DFT results

rev-vdW-DF2//r2SCAN+rVV10 run on adsorbate-free Si(001)-2×1 with SB steps in the rebonded configuration, reaction AsH2C(CH3)3(g) → AsHC(CH3)3* + H* (dissociative adsorption) at two neighbouring rebonded atoms at a step's foot (bare Si and bare Si), 4.73 nm² slab cell (remark: r2SCAN+rVV10 missed its lab check on barriers; the steps were kept buckled, though a level form with spins is lower in some methods) finished: transition-state energy (relative to the separated reactants) = -1.21 eV
r2SCAN+rVV10 run on bare Ru(0001) surface, reaction [C4H9S]* + Ru(PhEt)(Et-chd) → [C4H9S]Ru(PhEt)* + Et-chd (Ru(PhEt)(Et-chd) = (1-ethyl-1,4-cyclohexadiene)(ethylbenzene)ruthenium) at a full inhibitor layer of butanethiol (bound by BuSH → C4H9S* + ½ H2; 5.7 per nm²), lateral cell area: 1.57 nm² (remark: not checked against measurements; from a constrained structure, not a true saddle; its electronic state is in doubt) finished: transition-state energy (relative to the separated reactants) = 6.49 eV, activation barrier (from the adsorbed state) = 7.06 eV
optB88-vdW//r2SCAN+rVV10 run on methylated amorphous SiO2 (a model of SiOCH), with 2.8 Si-CH3 and 1.4 OH per nm², reaction O-H* + RuCpEt(CO)2 → O-RuEt(CO)2* + CpH (RuCpEt(CO)2 = dicarbonyl(cyclopentadienyl)(ethyl)ruthenium) at a full inhibitor layer of acetic acid (bound by AcOH + OH* → C2H3O2* + H2O; 0.7 per nm²), 1.45 nm² cell (remark: not checked against measurements; one patch of a glass that a learned potential made; the slab may have a lower form) finished: transition-state energy (relative to the separated reactants) = 0.88 eV, activation barrier (from the adsorbed state) = 1.63 eV, shift of the transition-state energy by the inhibitor (inhibited less uninhibited surface, each at its best site) = 0.62 eV, reaction energy (from the separated reactants to the adsorbed products) = 0.57 eV, reaction energy (from the separated reactants to the separated products) = 1.68 eV
HSE06-D3(BJ)//r2SCAN+rVV10 run on amorphous Si₃N₄ with 4.3×10¹⁴ cm⁻² NH₂ and 4.3×10¹⁴ cm⁻² NH, reaction [CH2O3S]H* + RuO4 → [CH2O3S]ORuO2(OH)* at a full inhibitor layer of methanesulfonic acid (bound by MeSO3H + NH2* → CH3SO3* + NH3; 3.4 per nm²), less one molecule per cell,, lateral cell area: 1.16 nm² (remark: not checked against measurements; an unconfirmed saddle; its edge-sharing tetrahedra may be unusually reactive; one patch of a glass that a learned potential made; the slab has a lower form) finished: transition-state energy (relative to the separated reactants) = 0.57 eV, activation barrier (from the adsorbed state) = 1.24 eV
rev-vdW-DF2//r2SCAN+rVV10 run on bare Cu(111) surface, reaction [C2H2N3]* + HfCp(NMe2)3 → NMe2* + [C2H2N3]Hf(C5H5)(NMe2)2* (HfCp(NMe2)3 = (cyclopentadienyl)tris(dimethylamido)hafnium) at a full inhibitor layer of 1,2,4-triazole (bound by triazole → C2H2N3* + ½ H2; 5.4 per nm²), lateral cell area: 1.48 nm² (remark: not checked against measurements; a structure isn't fully relaxed; from a constrained structure, not a true saddle) finished: transition-state energy (relative to the separated reactants) = 1.99 eV, activation barrier (from the adsorbed state) = 3.18 eV
rev-vdW-DF2 on r2SCAN+rVV10 geometries run on Si₄₀O₄₀N₁₈C₁₀H₁₄ model of amorphous SiOCN with 11 at.% hydrogen, reaction Si-O + H2O → Si-OH + H-O of one molecule with one Si-O bond, at one 1.67 Å bond in a bridge with Si–O–Si angle 172°, chosen for an energetically low product, nearest neighbours 3 O and 1 C for the attacked Si and 2 Si for the leaving O (remark: barely checked against measurements; the glass is a bond-switching model; probably about 0.2 eV too low, to judge by coupled cluster on molecules) finished: transition-state energy (relative to the free gas and the empty glass) = 1.08 eV, activation barrier (from the molecule's lowest state beside the bond) = 1.66 eV
rev-vdW-DF2//r2SCAN+rVV10 run on clean TiN(100) surface, reaction [C5H7O2]* + Mo(NtBu)2(NMe2)2 → NMe2* + [C5H7O2]Mo(NtBu)2(NMe2)* (Mo(NtBu)2(NMe2)2 = bis(tert-butylimido)bis(dimethylamido)molybdenum) at a full inhibitor layer of acetylacetone (enol) (bound by Hacac → C5H7O2* + ½ H2; 3.4 per nm²), less one molecule per cell,, lateral cell area: 1.78 nm² (remark: not checked against measurements; an unconfirmed saddle) finished: transition-state energy (relative to the separated reactants) = 2.50 eV, activation barrier (from the adsorbed state) = 3.05 eV
r2SCAN on r2SCAN+rVV10 geometries run on BPSG dielectric containing three boron and two phosphorus atoms per 14 silicon atoms (represented by Si₂₈B₆P₄O₇₅), reaction P-O + H2O → P-OH + H-O of one molecule with one P-O bond, search over bonds of this kind, lowest result (remark: barely checked against measurements; the glass is a bond-switching model; probably about 0.2 eV too low, to judge by coupled cluster on molecules; a higher saddle may lie on the way; the H passes by way of another atom) finished: transition-state energy (relative to the free gas and the empty glass) = 0.88 eV
r2SCAN+rVV10 run on bare W(110), reaction HfCl4 → HfCl3* + Cl* at a full inhibitor layer of CF3COOH (bound by CF3COOH → C2OF3* + O* + ½ H2; 3.4 per nm²), less one molecule per cell,, 1.48 nm² cell (remark: not checked against measurements; an unconfirmed saddle) finished: transition-state energy (relative to the separated reactants) = -1.83 eV, shift of the transition-state energy by the inhibitor (inhibited less uninhibited surface, each at its best site) = 1.19 eV
r2SCAN+rVV10 run on hydroxylated m-ZrO₂(1̄11), bridging OH coverage 4.5 nm⁻², reaction [C4H10O3P]H* + Hf(NMe2)4 → [C4H10O3P]Hf(NMe2)3* + HNMe2 (Hf(NMe2)4 = tetrakis(dimethylamido)hafnium) at a full inhibitor layer of butylphosphonic acid (bound by BuPO3H2 + OH* → PC4H10O3* + H2O; 4.5 per nm²), less one molecule per cell,, lateral cell area: 1.33 nm² (remark: not checked against measurements; the reference layer relaxed to a lower form; the top may be a constrained point on the way into the layer) finished: transition-state energy (relative to the separated reactants) = -0.81 eV
RPBE//r2SCAN+rVV10 run on bare Mo(110), reaction C2H5S* + H2 → EtSH + H* at a full inhibitor layer of ethanethiol (bound by EtSH → C2H5S* + ½ H2; 5.9 per nm²), 1.54 nm² cell (remark: r2SCAN+rVV10 missed its lab check on layers' densities and losses; a higher saddle may lie on the way; an unconfirmed saddle) finished: transition-state energy (relative to the separated reactants) = 1.13 eV, largest barrier from a minimum on the path itself = 1.47 eV
r2SCAN on r2SCAN+rVV10 geometries run on silicon-rich hydrogenated amorphous silicon nitride (SiN:H) with 13% H (modelled as Si52N56H16), reaction Si-H + HF → Si-F + H2 of one molecule with one Si-H bond, at one 1.49 Å bond picked for a low transition state, with the attacked Si bonded to 1 H, 2 N and 1 Si, and the leaving H to 1 Si (remark: barely checked against measurements; the glass is a bond-switching model; probably about 0.2 eV too low, to judge by coupled cluster on molecules) finished: transition-state energy (relative to the free gas and the empty glass) = 0.64 eV, activation barrier (from the molecule's lowest state beside the bond) = 1.11 eV
r2SCAN on r2SCAN+rVV10 geometries run on P-doped amorphous SiO2 (PSG) with eight Si atoms for every P atom (simulation cell Si₃₂P₄O₇₄), reaction P-O + HF → P-F + H-O of one molecule with one P-O bond, one typical scissile bond of 1.55 Å, first coordination shell of the attacked P: 4 O, of the leaving O: 1 P and 1 Si subtending 147° (remark: barely checked against measurements; the glass is a bond-switching model; other bonds change too; probably about 0.2 eV too low, to judge by coupled cluster on molecules; the highest of 3 saddles; the H passes by way of another atom; a higher saddle may lie on the way) finished: transition-state energy (relative to the free gas and the empty glass) = 0.98 eV, activation barrier (from the molecule's lowest state beside the bond) = 1.49 eV
ωB97M-V//r2SCAN+rVV10 run on amorphous HfO₂ with 6.7 OH/nm², reaction O-H* + Ru(EtCp)2 → O-Ru(EtCp)* + EtCpH (Ru(EtCp)2 = bis(ethylcyclopentadienyl)ruthenium) at a full inhibitor layer of butanethiol (bound by BuSH + OH* → C4H9S* + H2O; 3.3 per nm²), less one molecule per cell,, lateral cell area: 1.19 nm² (remark: not checked against measurements; a lower path may exist; one patch of a glass that a learned potential made) finished: transition-state energy (relative to the separated reactants) = 1.38 eV, activation barrier (from the adsorbed state) = 2.57 eV, shift of the transition-state energy by the inhibitor (inhibited less uninhibited surface, each at its best site) = 0.47 eV
PBE0-D3(BJ) on r2SCAN+rVV10 geometries run on amorphous SiBCN with 8% H (modelled as Si28B24N54C8H10), reaction B-C + H2 → B-H + H-C of one molecule with one B-C bond, at one 1.72 Å bond picked for a low transition state, with the attacked B bonded to 1 N and 2 C, and the leaving C to 4 B at angles of 87°, 109° and 119° to the bond (remark: barely checked against measurements; the glass is a bond-switching model; other bonds change too; this glass's gap and easiest reactions may be those of defects; probably about 0.2 eV too low, to judge by coupled cluster on molecules) finished: transition-state energy (relative to the free gas and the empty glass) = 0.30 eV, activation barrier (from the molecule's lowest state beside the bond) = 0.47 eV
optB88-vdW//r2SCAN+rVV10 run on bare Pt(111) surface, reaction [C4H9S]* + Ru(tmm)(CO)3 → [C4H9S]Ru(tmm)(CO)2* + CO (Ru(tmm)(CO)3 = tricarbonyl(trimethylenemethane)ruthenium) at a full inhibitor layer of butanethiol (bound by BuSH → C4H9S* + ½ H2; 5.4 per nm²), less one molecule per cell,, lateral cell area: 1.67 nm² (remark: not checked against measurements; from a constrained structure, not a true saddle; the true top may be higher) finished: transition-state energy (relative to the separated reactants) = 1.65 eV, activation barrier (from the adsorbed state) = 2.45 eV
r2SCAN on r2SCAN+rVV10 geometries run on methyl-terminated OSG (SiCOH) with Me/Si ≈ 0.67 (Si₂₇C₁₈O₄₅H₅₄ cell), reaction Si-O + HF → Si-F + H-O of one molecule with one Si-O bond, site selected for a low-energy activated complex, Si–O distance 1.64 Å, first shell of 3 O and 1 C for the attacked Si and 2 Si for the leaving O, Si–O–Si = 127° (remark: barely checked against measurements; the glass is a bond-switching model; probably about 0.2 eV too low, to judge by coupled cluster on molecules) finished: transition-state energy (relative to the free gas and the empty glass) = 0.71 eV, activation barrier (from the molecule's lowest state beside the bond) = 1.04 eV
HSE06-D3(BJ)//r2SCAN+rVV10 run on clean Si(001)-2×1, with one Sn atom just under the site, reaction AsH3(g) → AsH2* + H* (dissociative adsorption) at the two atoms of one dimer (bare Si and bare Si), 2.36 nm² cell (remark: r2SCAN+rVV10 missed its lab check on barriers) finished: transition-state energy (relative to the separated reactants) = -0.50 eV, reverse barrier = 2.04 eV
optB88-vdW//r2SCAN+rVV10 run on amorphous Al₂O₃ with 7.2 OH/nm², reaction AlMe3 → AlMe2* + Me* (AlMe3 = trimethylaluminium) at a full inhibitor layer of acetic acid (bound by AcOH + OH* → C2H3O2* + H2O; 5.4 per nm²), less one molecule per cell,, lateral cell area: 1.11 nm² (remark: not checked against measurements; from a constrained structure, not a true saddle; one patch of a glass that a learned potential made; the reference layer relaxed to a lower form; the slab has a lower form) finished: transition-state energy (relative to the separated reactants) = 0.78 eV, activation barrier (from the adsorbed state) = 2.29 eV, shift of the transition-state energy by the inhibitor (inhibited less uninhibited surface, each at its best site) = 1.96 eV
optB88-vdW//r2SCAN+rVV10 run on amorphous Ta₂O₅ with 4.7 OH/nm², reaction O-H* + MoO2Cl2 → O-MoO2Cl* + HCl at a full inhibitor layer of butylphosphonic acid (bound by BuPO3H2 + OH* → PC4H10O3* + H2O; 4.7 per nm²), less one molecule per cell,, lateral cell area: 1.27 nm² (remark: not checked against measurements; one patch of a glass that a learned potential made; the reference layer relaxed to a lower form; the slab has a lower form) finished: transition-state energy (relative to the separated reactants) = 0.72 eV, activation barrier (from the adsorbed state) = 1.97 eV, shift of the transition-state energy by the inhibitor (inhibited less uninhibited surface, each at its best site) = 1.98 eV, reaction energy (from the separated reactants to the adsorbed products) = -0.15 eV, reaction energy (from the separated reactants to the separated products) = 0.11 eV
optB88-vdW//r2SCAN+rVV10 run on bare Co(0001) surface, reaction [C5H14NSi]* + CoCp2 → C5H5* + [C5H14NSi]Co(C5H5)* (CoCp2 = bis(cyclopentadienyl)cobalt) at a full inhibitor layer of (dimethylamino)trimethylsilane (bound by SiMe3(NMe2) → SiC5H14N* + ½ H2; 2.0 per nm²), less one molecule per cell,, lateral cell area: 1.47 nm² (remark: not checked against measurements; from a constrained structure, not a true saddle) finished: transition-state energy (relative to the separated reactants) = 1.57 eV, activation barrier (from the adsorbed state) = 2.93 eV
rev-vdW-DF2//r2SCAN+rVV10 run on otherwise H-passivated 4H-SiC(0001̄) surface with bilayer-high steps, reaction SiH2(g) + CH3* → CH2(SiH3)* (insertion in a surface bond) at a surface Si atom at a step's edge, H bonded to a neighbouring Si, A = 2.62 nm² per cell (remark: not checked against measurements; a structure isn't fully relaxed) finished: transition-state energy (relative to the separated reactants) = 0.40 eV
rev-vdW-DF2 on r2SCAN+rVV10 geometries run on a-SrTiO₃, reaction Ti-O + H2O → Ti-OH + H-O of one molecule with one Ti-O bond, attack on Ti in one TiO4 unit, breaking a representative 1.87 Å bond to O with 2 Ti and 2 Sr neighbors at 89°, 91° and 136° to that bond (remark: barely checked against measurements; a learned potential made the glass; other bonds change too; probably about 0.2 eV too low, to judge by coupled cluster on molecules; the search is unsure in glasses with a metal; leaves out any barrier to the bond's final parting; a higher saddle may lie on the way) finished: transition-state energy (relative to the free gas and the empty glass) = 0.61 eV
HSE06-D3(BJ)//r2SCAN+rVV10 run on wurtzite CoO(0001) with 5.7 bridging OH per nm² (a model of native cobalt oxide), reaction Ru(EtCp)2 → C14H17Ru* + H* (by C-H scission; Ru(EtCp)2 = bis(ethylcyclopentadienyl)ruthenium) at a full inhibitor layer of butanethiol (bound by BuSH + OH* → C4H9S* + H2O; 5.7 per nm²), lateral cell area: 1.40 nm² (remark: not checked against measurements; from a constrained structure, not a true saddle) finished: transition-state energy (relative to the separated reactants) = 6.33 eV, activation barrier (from the adsorbed state) = 6.80 eV, shift of the transition-state energy by the inhibitor (inhibited less uninhibited surface, each at its best site) = 6.18 eV